Task: estimate the r2SCAN result for TcNi6Ga (P4/mmm).
Answer: largest atomic moment 0.95 μB, magnetisation 0.27 T, size of the spin polarisation at Fermi level 40 % and lead of parallel spins over the best other order 23 meV per magnetic atom

Task: estimate the r2SCAN+rVV10 result for La3ZnSn2 (Cmcm).
Answer: largest atomic moment 0.16 μB, magnetisation 0.09 T, size of the spin polarisation at Fermi level 25 % and lead of parallel spins over the best other order 4 meV per magnetic atom

Task: estimate the r2SCAN+U result for Fe2(SO4)3 (P21/c).
Answer: largest atomic moment 4.06 μB, magnetisation 0.00 T and lead of parallel spins over the best other order -16 meV per magnetic atom
In the lab, it shows an ordered moment of 4.52 μB (monoclinic, for Fe, neutron diffraction).

Task: estimate the r2SCANh result for KOsF6 (R-3) (remark: the magnetic order is undecided).
Answer: largest atomic moment 1.44 μB, magnetisation 0.00 T and lead of parallel spins over the best other order 0.0 meV per magnetic atom

Q: What does r2SCAN give for TiMnGa2 (P4/mmm) (remark: the magnetic order is undecided)?
A: The largest atomic moment is 3.48 μB, the magnetisation is 0.65 T, the size of the spin polarisation at Fermi level is 29 % and the lead of parallel spins over the best other order is 2 meV per magnetic atom.

Task: estimate the r2SCAN+U result for ScV2O6 (Cm).
Answer: largest atomic moment 0.70 μB, magnetisation 0.00 T and lead of parallel spins over the best other order -19 meV per magnetic atom

Q: What does r2SCAN+rVV10 give for Sc2Mo (P4/nmm) (remark: the magnetic order is undecided)?
A: The largest atomic moment is 0.40 μB, the magnetisation is 0.11 T, the size of the spin polarisation at Fermi level is 23 % and the lead of parallel spins over the best other order is 2 meV per magnetic atom.

Task: estimate the r2SCAN+rVV10 result for BaNiS2 (P4/nmm).
Answer: largest atomic moment 1.01 μB, magnetisation 0.00 T, size of the spin polarisation at Fermi level 0.00 % and lead of parallel spins over the best other order -52 meV per magnetic atom

Q: What does r2SCAN give for TlNi3O6 (Cmcm)?
A: The largest atomic moment is 0.80 μB, the magnetisation is 0.00 T and the lead of parallel spins over the best other order is -3 meV per magnetic atom.

Q: What does r2SCAN give for Mo4Ni3 (P6/mmm)?
A: The largest atomic moment is 0.43 μB, the magnetisation is 0.19 T, the size of the spin polarisation at Fermi level is 9 % and the lead of parallel spins over the best other order is 8 meV per magnetic atom.

Task: estimate the r2SCAN result for Bi4Al7CrO18 (P2).
Answer: largest atomic moment 2.38 μB, magnetisation 0.00 T and lead of parallel spins over the best other order -1 meV per magnetic atom

Q: What does r2SCAN+U give for Ca2Mn(OH)6 (P21/c) (remark: the magnetic order is undecided)?
A: The largest atomic moment is 4.19 μB, the magnetisation is 0.43 T and the lead of parallel spins over the best other order is -1 meV per magnetic atom.